formula; space group; case; functional; remark; work function φ [eV]
Sr4Au2N; I4/mmm; (100) surface, 10.1 Å film; rev-vdW-DF2; -; 2.5
Al2AsBi; I-42d; (110)-oriented surface, 6.4 Å thick layer; DFT-LDA; -; 5.0
CeRuSn; C2/m; (010)-oriented surface, 9.5 Å thick layer; GAM; -; 3.5
CaHgSn; -; (10-10)-oriented film, ca. 8 Å thick, outermost mercury exchanged for silver; HISS+SOC; -; 4.5
TiPSe; -; (001)-oriented film, slab thickness of about 12 Å, indexed in the ordered cell, Se atoms nearest the surface replaced with Te; SOGGA; -; 4.7
RuAl2; I4/mmm; (001)-oriented surface, 4.2 Å thick layer; r2SCAN meta-GGA; doubtful; 3.5
Co2PtNi8; C2/m; (001) surface, 16.1 Å film; r2SCAN meta-GGA; -; 4.3
VPd5; Cmmm; (010) surface, 11.4 Å film; DFT (PBEsol); -; 4.8
La2Pd4P3; I-4m2; (100)-oriented surface, 6.2 Å thick layer; HSE06 hybrid DFT; -; 4.0
Cs2NaTiBr6; Fm-3m; (110)-oriented surface, 11.5 Å thick layer; DFT (PBEsol); -; 4.1
CoNiSi4; Pmmn; (100)-oriented surface, 5.6 Å thick layer; DFT-LDA; -; 5.0
Hf6C5O; C2/m; (010) surface, 9.8 Å film; HSE06 hybrid DFT; -; 3.6
EuAuAs; P63/mmc; (11-20)-oriented surface, 6.6 Å thick layer; DFT (PBEsol); -; 3.9
NiBi2O6; P42/mnm; (001)-oriented surface, 19.5 Å thick layer; HSE06 hybrid DFT; doubtful; 5.8
YScPd; P-62m; (10-10)-oriented surface, 6.1 Å thick layer; r²SCAN+SOC; -; 3.0
NiCuAl2; P4/mmm; (110)-oriented surface, 8.2 Å thick layer; r2SCAN meta-GGA; -; 4.7